First-principles data

r2SCAN+rVV10+SOC run on PSiF7 in No. 2 (remark: doubtful) finished: hole effective mass m_h* harmonically averaged over directions = 7.845 m0
mBJ run on MgScInSiO6 in No. 146 (remark: doubtful) finished: hole effective mass m_h* harmonically averaged over directions = 2.224 m0
r²SCAN run on Si2CN4 in Aea2, -1% uniaxial strain along [010] finished: hole effective mass m_h* harmonically averaged over directions = 1.885 m0, E_strained − E_unstrained = 1.588 meV per atom, uniaxial tensile stress (negative in compression) = -3.677 GPa
DFT-LDA run on chalcopyrite lithium indium ditelluride finished: hole effective mass m_h* harmonically averaged over directions = 0.343 m0
SCAN+rVV10 run on yttrium vanadate (YVO4) in No. 141, (100) in-plane biaxial strain of +2%, no out-of-plane cell relaxation finished: hole effective mass m_h* harmonically averaged over directions = 4.358 m0
GGA-PBEsol run on CrGeF4 in No. 15 (remark: not the ground state; doubtful) finished: hole effective mass m_h* harmonically averaged over directions = 3.695 m0
HLE17 run on RbFeO6I in No. 149 (remark: doubtful) finished: hole effective mass m_h* harmonically averaged over directions = 4.424 m0
TASK run on Mg2Cd2S3Se in Pmm2 (remark: doubtful) finished: hole effective mass m_h* harmonically averaged over directions = 0.637 m0
SCAN run on ruthenium tetraoxide (RuO4) in No. 15, at a pressure of 1 GPa (remark: doubtful) finished: hole effective mass m_h* harmonically averaged over directions = 4.471 m0
r²SCAN run on bismuth oxysulphide (Bi2O2S) in No. 58 finished: hole effective mass m_h* harmonically averaged over directions = 0.886 m0
r2SCAN+rVV10 run on C6H18SSi2 in No. 15, at a pressure of 6 GPa (remark: doubtful) finished: hole effective mass m_h* harmonically averaged over directions = 2.773 m0
WC run on Al2S3 in I41md, on the lattice of Al2Se3 (remark: doubtful) finished: hole effective mass m_h* harmonically averaged over directions = 1.234 m0
r²SCAN run on RbIn2GaI4 in P2/m (remark: doubtful) finished: hole effective mass m_h* harmonically averaged over directions = 0.338 m0
GGA-PBEsol run on TeSeO4 in No. 46, -1.5% (100) biaxial strain finished: hole effective mass m_h* harmonically averaged over directions = 1.235 m0, E_strained − E_unstrained = 1.890 meV per atom, half-trace of the in-plane stress tensor (compression negative) = -0.992 GPa
BEEF-vdW run on Sn3Pt2S10 in No. 164 finished: hole effective mass m_h* harmonically averaged over directions = 1.142 m0
r2SCAN+D3(BJ) run on HfZrSeO5 in Pm, -0.5% uniaxial strain along [010] (remark: doubtful) finished: hole effective mass m_h* harmonically averaged over directions = 0.634 m0